First-principles data

r2SCAN run on Si(110), with one H on each top Si atom, then modified (added HCl: 3.2 per nm²), recoil ejection of Cl from the surface, kick along the outward normal to the Cl atom, which has 1 Cl-Si bond to the surface and is outermost, 1.25 nm² cell at 0 K finished: length of its Cl-Si bond to the surface (before the kick) = 2.05 Å, Bader charge of the kicked Cl (before the kick) = -0.74 e